Relaxed structures from a DFT study of interstitial Cr in In4AsP3 (P-43m)

They can include metastable forms and reference structures, such as a clean host or a free molecule. Learned potentials proposed many of the starting structures, and made any amorphous part.

A periodic cell (6 As, 1 Cr, 24 In and 18 P atoms, charge +6, net moment 4 μB), relaxed in DD-RSH-CAM with forces of up to 0.10 eV/Å left:
49
Lattice="-5.9341 -5.9341 5.9341 -5.9341 5.9341 5.9341 -5.9341 0 -11.8683" pbc="T T T"
P -8.893 -0.043 -8.84
In -10.351 -1.59 -7.406
In -7.512 1.566 -7.388
As -5.981 -0.029 -5.964
P -8.896 -3.157 -5.936
As -11.824 -0.037 -5.904
P -8.898 3.165 -5.945
In -10.289 1.57 -4.496
In -7.456 -1.577 -4.444
In -13.426 -1.424 -4.369
In -4.412 1.454 -4.449
In -10.56 -4.258 -4.234
P -11.726 3.105 -3.107
P -5.918 -2.935 -2.958
P -8.913 -0.024 -3.034
P -2.932 -0.003 -2.947
P -11.991 -2.854 -2.844
P -14.86 0.032 -2.795
P -5.824 2.835 -2.845
In -13.141 1.712 -1.692
In -10.307 4.529 -1.553
In -7.425 -4.404 -1.54
In -4.377 -1.554 -1.488
In -10.368 -1.446 -1.506
In -7.495 1.456 -1.486
P -8.939 -2.983 -0.051
P -8.935 2.985 -0.06
As -5.932 -0.052 -0.011
As -17.721 0.026 -0.03
As -11.938 0.026 0.019
Cr -14.825 0.059 -0.035
In -7.51 -1.554 1.504
In -1.51 -1.453 1.492
In -4.375 1.446 1.496
In -10.373 1.571 1.522
In -7.486 4.425 1.476
In -13.168 -1.661 1.679
P -14.791 0.041 2.807
P -6.048 2.82 2.835
P -5.947 -2.935 2.943
P -8.937 -0.013 2.936
In -4.653 4.255 4.257
In -7.432 -4.37 4.426
In -10.33 -1.506 4.479
In -7.464 1.436 4.45
As -11.862 0.024 5.936
P -8.867 -2.958 5.984
P -8.858 2.937 5.963
In -10.365 1.526 7.504

A periodic cell (6 As, 24 In and 18 P atoms), relaxed in HSE06 with forces of up to 0.23 eV/Å left:
48
Lattice="-5.9341 -5.9341 5.9341 -5.9341 5.9341 5.9341 -5.9341 0 -11.8683" pbc="T T T"
As -5.956 -0.015 -11.839
In -7.46 -1.526 -10.333
P -8.917 -0.013 -8.872
In -10.375 -1.517 -7.415
In -7.46 1.489 -7.407
In -10.381 4.42 -7.417
P -8.921 -2.982 -5.896
As -11.886 -0.014 -5.909
As -5.952 -0.021 -5.903
P -8.925 2.953 -5.909
In -10.385 -4.44 -4.392
In -13.394 -1.523 -4.399
In -7.459 -1.528 -4.382
In -10.379 1.495 -4.398
P -2.965 0.006 -2.96
P -11.892 -2.978 -2.931
P -5.94 -2.973 -2.92
P -8.927 -0.013 -2.935
P -5.951 2.947 -2.939
P -11.887 2.953 -2.935
In -7.464 -4.444 -1.479
In -10.402 -1.5 -1.469
In -4.426 -1.504 -1.483
In -13.401 1.496 -1.478
In -7.462 1.489 -1.476
In -10.377 4.41 -1.476
P -8.926 -2.975 0.02
As -11.888 -0.014 0.03
As -5.948 -0.023 0.021
P -8.916 2.951 0.033
In -10.381 -4.433 1.527
In -13.398 -1.526 1.541
In -7.458 -1.526 1.531
In -10.381 1.499 1.545
In -4.444 1.49 1.531
In -7.446 4.412 1.528
P -5.947 -2.977 2.993
P -14.856 -0.013 2.994
P -8.914 -0.017 2.99
P -5.947 2.952 2.99
In -10.373 -1.522 4.446
In -7.45 -4.432 4.45
In -7.459 1.494 4.45
P -8.918 -2.982 5.957
As -11.877 -0.018 5.958
P -8.921 2.956 5.952
In -10.38 1.499 7.462
P -8.921 -0.012 8.922

A periodic cell (6 As, 24 In and 18 P atoms), relaxed in DD-RSH-CAM with forces of up to 0.14 eV/Å left:
48
Lattice="-5.9341 -5.9341 5.9341 -5.9341 5.9341 5.9341 -5.9341 0 -11.8683" pbc="T T T"
In -7.455 -1.517 -10.339
P -8.917 -0.013 -8.878
In -10.382 -1.508 -7.413
In -7.461 1.493 -7.412
In -10.38 4.423 -7.419
P -8.926 -2.974 -5.903
As -11.893 -0.008 -5.901
As -5.95 -0.005 -5.9
P -8.918 2.963 -5.91
In -10.377 -4.436 -4.392
In -13.401 -1.519 -4.394
In -7.459 -1.52 -4.393
In -10.374 1.501 -4.403
P -11.891 -2.977 -2.935
P -5.945 -2.966 -2.931
P -14.857 0 -2.944
P -8.925 -0.01 -2.941
P -2.98 0 -2.94
P -11.886 2.955 -2.937
P -5.956 2.954 -2.939
In -7.465 -4.426 -1.481
In -10.394 -1.505 -1.472
In -4.432 -1.495 -1.481
In -13.4 1.503 -1.477
In -7.466 1.495 -1.477
In -10.383 4.416 -1.473
P -8.928 -2.978 0.022
As -11.887 -0.006 0.028
As -5.954 -0.013 0.028
As -0.021 -0.003 0.021
P -8.915 2.959 0.034
In -10.382 -4.432 1.538
In -13.396 -1.511 1.54
In -7.463 -1.524 1.532
In -10.382 1.506 1.539
In -4.449 1.498 1.538
In -7.457 4.423 1.534
P -5.948 -2.973 2.995
P -14.856 -0.009 3.004
P -8.916 -0.008 2.989
P -5.957 2.961 2.994
In -7.46 -4.427 4.449
In -10.375 -1.516 4.447
In -7.464 1.5 4.455
P -8.921 -2.979 5.96
As -11.89 -0.01 5.951
P -8.922 2.965 5.957
In -10.383 1.505 7.46
